Calculated properties

amorphous multicomponent oxide with In, Ga and Zn cations in a mole ratio of 1:4:1, O atom (bonded to 3 Ga at 1.84 to 2.02 Å), undefected host, quenched structure no. 3 by DFT (r2SCAN) (remark: such values missed their lab check; a learned potential made the glass) -> C_Q (e²qQ/h) of ¹⁷O 6.24 MHz, EFG asymmetry parameter η 0.17
single Co adatom on Mo(110) with Ti in a quarter of its top layer by transition-state theory on r²SCAN+rVV10 (remark: not checked against measurements; functionals disagree on its spin; the added element's arrangement is assumed) -> site-to-site jump frequency per path along the easiest direction at 25 °C 320 s⁻¹, site-to-site jump frequency per path along the easiest direction at 100 °C 31000 s⁻¹, site-to-site jump frequency per path along the easiest direction at 250 °C 5.8e+06 s⁻¹, site-to-site jump frequency per path along the easiest direction at 400 °C 1.1e+08 s⁻¹
m-hafnium oxide, technetium on the hafnium site, charge -1, spin 1, about C1 symmetry, nucleus: O with 3 Hf at 2.12 to 2.23 Å and 1 Tc at 2.23 Å, 2.23 Å from the atom with the most spin by hybrid DFT (HSE06) -> atomic p spin population ρ_p (PAW sphere) 0.011 electrons
bare Si(100), with buckled dimers (p(2×2)), band of the rock of CH3 bonded to N (the highest in wavenumber of 3 such; 3 modes per cell) at the reacting site after the step HfCp(NMe2)3 → Hf(C5H5)(NMe2)2* + NMe2*, 1.2 nm² cell by r²SCAN+rVV10 (remark: the product may have lower forms) -> intensity-weighted average harmonic wavenumber 1245 1/cm, ν̃_harm with H replaced by ²H 1117 1/cm
4H-SiC(0001) surface with 1 ML OH (one per outermost Si atom), ordered monolayer of the aminosilane C11H19NSi (O-H* + R-SiMe2(NMe2) → O-SiMe2R* + HNMe2, R = benzyl) by optB88-vdW on rev-vdW-DF2 geometries (remark: this kind of calculation missed its lab check; on the hexagonally stacked one of this polytype's two terraces) -> SAM packing density with the lowest energy per adsorbate (2.04 vs 2.44 vs 3.05) 2.04 molecules/nm²
hafnium nitride (Fm-3m), C at a vacancy trap on the N sublattice, C at a site neighboring 6 Hf by DFT (r2SCAN) (remark: not checked against measurements) -> E_b of interstitial C to the vacancy (no ZPE, E_b > 0 for attraction) 6.27 eV, interstitial C–vacancy binding energy including zero-point energy (positive = attractive) 6.27 eV
fivefold-coordinated site on ScF3(100), ligand transfer F* + SiBr4 → Br* + SiFBr3, which hands Br to a top Sc atom (originally bonded to 5 F), 1.62 nm² surface cell by r²SCAN+rVV10 (remark: not checked against measurements) -> energy of the most strongly bound state found relative to the separated reactants -1.40 eV, energy of the separated products relative to the most strongly bound state found 0.82 eV
zircon-type hafnium silicate, vanadium on the hafnium site, charge -2, spin 3/2, about C2v symmetry, nucleus: O with 1 Si at 1.60 Å, 1 Hf at 2.16 Å and 1 V at 2.22 Å, 2.22 Å from the atom with the most spin, mean of 2 alike by PBEsol on HSE06 geometries -> a_iso(¹⁷O) -6.12 MHz, axial component of the ¹⁷O hyperfine tensor, (A∥ − A_iso)/2 -0.55 MHz, C_Q(¹⁷O) -2.55 MHz, Voronoi spin population of the atom 0.031 electrons
beta-gallium oxide (C2/m), indium–silicon complex (In_{Ga}–Si_{Ga}), net charge +1, Ga site (CN = 6) + Ga site (CN = 4), symmetry C1 by DFT (r2SCAN) -> average distance between the defect Si atom and 4 neighboring O atoms 1.648 Å, total magnetic moment (spin contribution) 0 μ_B
the second intermediate in the aqueous cleavage of the Si-N bond of SiF3-NHSi(CH3)3 (a cluster model of SiCN) by H3PO4, 3 further explicit waters, etchant at 1 mol/L, associative path; at this point: adduct by B3LYP-D4/C-PCM -> r(Si–N_leaving) 1.908 Å, new Si–O bond length 1.661 Å, ∠(new bond, bond to LG) 91 deg
wurtzite GaN (P63mc), Ca on Ga's site next to In on Ga's site, charge +1, spin 1, about Cs symmetry, nucleus: Ga with 4 N at 1.93 to 1.95 Å, 4.67 Å from the atom with the most spin, mean of 2 alike by hybrid DFT (HSE06) (remark: the isotropic part lacks core polarization) -> ⁶⁹Ga principal hyperfine coupling constant (smallest in magnitude) -2.30 MHz, ⁶⁹Ga A-tensor eigenvalue of intermediate magnitude -7.08 MHz, principal value of A(⁶⁹Ga) with the greatest magnitude -7.22 MHz
gas-phase ligand-exchange reaction TiF4 + GeH4 → TiHF3 + GeH3F by PBE0-D3(BJ)//ωB97X-D3(BJ) (remark: not checked against measurements) -> enthalpy change of the reaction at 298 K 146.6 kJ mol⁻¹
amorphous multicomponent oxide with In, Ga and Zn cations in a mole ratio of 2:1:3, Zn atom (bonded to 5 O; to 4 O without the defect; 2.38 Å from the defect) at interstitial H (charge +1; as a hydroxyl; nearest metals Zn at 2.4 Å, Ga at 2.4 Å, In at 2.4 Å, Zn at 2.6 Å and In at 2.7 Å) by HSE06 on r²SCAN geometries (remark: such values missed their lab check; a learned potential made the glass; includes a lasting rearrangement of the glass) -> QCC C_Q for Zn-67 25.5 MHz
non-crystalline Ga-Zn oxide of metal composition Ga:Zn = 5:1, Ga atom (neighbours O at 1.85, 1.88 and 1.90 Å; nearest metal Ga at 3.07 Å; 5.88 Å from the defect) with the most spin in its sphere at an O vacancy (charge +1; the missing O was bonded to 4 Ga; nearest metals Ga at 1.8 Å, Ga at 2.0 Å, Ga at 2.2 Å, Ga at 2.4 Å and Ga at 3.0 Å) by HSE06 on r²SCAN geometries (remark: not checked against measurements; a learned potential made the glass; this method's Ga and In couplings were 30 to 70% too small in two measured radicals; the isotropic part lacks core polarization; this form is never the stable one in HSE06) -> A_iso(⁶⁹Ga) 3282 MHz, principal value of A(⁶⁹Ga) with the smallest magnitude 3207 MHz, intermediate-magnitude principal component of the gallium-69 hyperfine interaction 3209 MHz, principal value of A(⁶⁹Ga) with the largest magnitude 3430 MHz
corundum (alumina), interstitial aluminum, defect charge +1, C3 point symmetry by DFT (r2SCAN) -> average distance between the defect Al atom and 3 neighboring O atoms 1.945 Å, total magnetic moment (spin contribution) 0 μ_B
OH-terminated α-cristobalite SiO2(101) with 4.9 single Si-OH groups per nm², band of the Si-O stretch of OH bonded to Si (mixed with the motion of the slab's own bonds; bend of OH bonded to Si; the higher in wavenumber of 2 such; 2 modes per cell) at the reacting site after the step O-MoCl4* + N2H4 → O-MoCl3(NHNH2)* + HCl (earlier: MoCl5 binds at O-H and loses Cl as HCl), cell area 1.6 nm² by r²SCAN+rVV10 (remark: not checked against measurements; the product may have lower forms) -> absolute IR intensity A per cell (E-field perpendicular to the surface) 150 km/mol
bare Ru(0001), gain peak (mostly the symmetric C-H stretch of CH3 bonded to N) in the infrared difference spectrum (after less before, reacting groups only, field normal to the surface, 20 cm-1 line width) of the step Ti(NMe2)4 → Ti(NMe2)3* + NMe2*, 1.0 nm² cell by r²SCAN+rVV10 (remark: such values missed their lab check in r2SCAN+rVV10; the product may have lower forms) -> harmonic vibrational wavenumber ν̃ 2916 1/cm
non-crystalline In-Zn oxide of metal composition In:Zn = 1:5, 60 Zn atoms, undefected host, quenched structure no. 3 by HSE06 on r²SCAN geometries (remark: such values missed their lab check; a learned potential made the glass) -> average magnitude of the ⁶⁷Zn quadrupole coupling constant C_Q over all Zn atoms 20.9 MHz, ⟨abs(C_Q)⟩ of ⁶⁷Zn over the 53 sites with 4 Zn–O bonds each 20.2 MHz, ⟨abs(C_Q)⟩ of ⁶⁷Zn over the 6 sites with 5 Zn–O bonds each 20.9 MHz
amorphous multicomponent oxide with In, Ga and Zn cations in a mole ratio of 3:1:1, O atom (of those within 4 Å) whose 1s level changes most at an O vacancy holding one H (charge -1; with two electrons trapped on metals) by DFT (r2SCAN) (remark: such values missed their lab check; a learned potential made the glass; most sites may ionize in a larger cell; some sites aren't minima in HSE06; some sites include a lasting rearrangement of the glass; most sites are probably less stable than at charge +1) -> mean abs(C_Q) of ¹⁷O over 4 sites coordinated by 3 In 4.35 MHz, ¹⁷O NMR quadrupolar coupling magnitude abs(C_Q), averaged over the 3 sites with 3 O–In and 1 O–Ga bonds each 2.33 MHz, ¹⁷O NMR quadrupolar coupling magnitude abs(C_Q), averaged over the 5 sites with 3 O–In and 1 O–Zn bonds each 2.58 MHz, mean abs(C_Q) of ¹⁷O over 3 sites coordinated by 4 In 2.29 MHz
reaction C2H2* → 2 CH* on Sc/Si-terminated ScSi(010) (axes c < a < b) by RPBE//rev-vdW-DF2 -> forward activation barrier from the adsorbed reactant 1.36 eV, E_TS relative to the gas-phase reactant -0.04 eV
clean rutile GeO2(110) surface, etch step *Ge + *OH + HBr(g) → *Ge-Br + H2O(g) (HBr turning OH into H2O; once the site has reacted with 1 HBr), 1.07 nm² surface cell by HSE06-D3(BJ)//r²SCAN+rVV10 (remark: not checked against measurements; sensitive to the slab's thickness) -> E_ads = E(surface + reactant) − E(surface) − E(reactant) -0.62 eV, ΣE(isolated products) − ΣE(isolated reactants) 1.28 eV, reaction energy E_rxn (separated reactants to separated products, best of the sites sampled) 0.51 eV, reaction energy from separated reactants to adsorbed products -0.79 eV
reaction Ni(iPr-amd)2* → Ni(CH3CH(CH3)NC(CH2)NCH(CH3)CH3)(iPr-amd)* + H* on Ni/Si-terminated NiSi(111) precovered with 3.9 Cl per nm², 1.54 nm² cell, iPr-amd: N,N'-diisopropylacetamidinate by harmonic transition-state theory on rev-vdW-DF2 (remark: this method missed its lab check on clean surfaces' barriers; the saddle has no imaginary mode on a rigid slab; the surface itself rearranges; the layer rearranges into a higher form than its reference, and a lower one may exist; the search may have missed a lower arrangement of the layer; may be too fast, as any rise to the separated fragments isn't counted) -> log10 of the probability of reaction per impinging gas molecule at 300 °C, provided the layer does not block it -4.0
niobium carbide (Fm-3m), tin on the niobium site by PBEsol on r²SCAN geometries (remark: not checked against measurements; the ideal crystal is unstable in this method) -> solution energy of Sn relative to bulk Sn and bulk Nb 5.46 eV
pristine (10-10) surface of wurtzite ZnO, ordered monolayer of the phosphonic acid C12H11O3P (R-PO(OH)2 → RPO3H* + H*, R = biphenyl-4-yl, H* on a surface anion), 2.98 × 10¹⁴ molecules/cm², 1 per cell by rev-vdW-DF2 -> average number of molecule–surface bonds 2 per molecule, average O–Zn bond length (molecule–surface) 1.96 Å